[r²SCAN] Hf4NiP [P4/mcc], (100) surface, ending in half a plane of P over Hf: outward relaxation of surface P atoms relative to the slab center = -0.26 Å
[r2SCAN with HSE06 band edges] 15R-ZnS [R3m], P on S's site, site 3a at 0 0 0.32, in the growth that favours it most (remark: further charges may be stable): defect formation energy of the 0 charge state for EF at the valence band edge = 1.22 eV, defect formation energy of the -1 charge state for EF at the valence band edge = 2.30 eV
[r²SCAN] TiPt8 [I4/mmm], dilute Te impurity (remark: it replaces Ti; with a chemical potential of -4.39 eV for the replaced atom): solution enthalpy referenced to the pure solute element = 0.49 eV
[r²SCAN] YCu2Si2(101) [I4/mmm], terminated by half a plane of Y over Cu: work function Φ = 3.15 eV
[HSE] Zr3GeO8(101) [I-42m], terminated by O over Zr, from the bulk band edges: electron affinity = 1.55 eV
[r²SCAN] Hf3SiO8(101) [I-42m], terminated by O over Hf and O, from the bulk band edges: electron affinity = 1.75 eV
[r2SCAN with HSE06 band edges] Rb3AuGe4 [Pmmn], B on Ge's site, site 4f at 0.55 0.25 0.56, in the growth that favours it most: defect formation energy of the -1 charge state for EF at the valence band edge = 2.73 eV
[PBE0] sapphire (Al2O3), pair made of carbon replacing aluminum and germanium replacing aluminum (remark: C_Al–Ge_Al(-2) has rearranged away from the named sites; the host may rearrange around C_Al–Ge_Al(-2); C_Al–Ge_Al(-3) has rearranged away from the named sites; the host may rearrange around C_Al–Ge_Al(-3)): triple acceptor level (2-/3-) above Ev = 6.45 eV
[r2SCAN+rVV10 with HSE06 band edges] W3Se4S2 [P-6m2], antisite sulfur on the tungsten sublattice, site 2h at 1/3 2/3 0.32 (remark: further charges may be stable; The perfect crystal gains by a distortion that a defect or a carrier set off in another calculation, so it is probably unstable at 0 K, and these numbers are for the undistorted form): donor level (+/0) above Ev = 0.21 eV, donor level (+/0) below Ec = 0.87 eV, acceptor level (0/-) above Ev = 1.00 eV, acceptor level (0/-) below Ec = 0.07 eV
[HSE] cubic GaSb, pair made of silicon replacing antimony and the antimony vacancy (remark: Si_Sb–v_Sb can rearrange into a lower defect): M_tot (q = +2) = 0 μ_B, M_tot (q = 0) = 0 μ_B
[r2SCAN with HSE06 band edges] Sc3GaO6 [R-3]: Fermi-level limit for hole doping measured upward from the top of the valence band = 0.98 eV
[r2SCAN with HSE06 band edges] KNa2YSi6O15 [Imma], potassium vacancy (remark: further charges may be stable): zero-phonon energy for electron capture at a centre of charge 0 = 4.88 eV, reorganisation energy λ for electron capture by a centre of charge 0 = 1.55 eV, mean energy of the phonons coupled to electron capture by a center of charge 0 = 79 meV, lower bound on the electron–phonon coupling strength (Huang–Rhys S) for electron capture at defect charge 0 = 19.5, classical energy barrier to non-radiative electron capture by the defect in charge state 0 = 1.80 eV, emission peak energy for radiative electron capture in charge state 0 = 3.34 eV
[r2SCAN with HSE06 band edges] AgMg2InS4 [I-42m], cobalt replacing magnesium: donor level (+/0) above Ev = 0.37 eV, donor level (+/0) below Ec = 2.45 eV
[HSE] BaZn3ScGaO7(10-10) [P63mc], terminated by 2 O over BaZnScO, from the bulk band edges: ionization potential (IP) = 6.45 eV
[r²SCAN] CaNi12B6(10-11) [R-3m], terminated by half a plane of Ca over 2 Ni: surface energy γ = 2.18 J m-2
[r²SCAN] SrPdPt(011) [Imma], terminated by half a plane of Pd over Sr: surface energy γ = 1.06 J m-2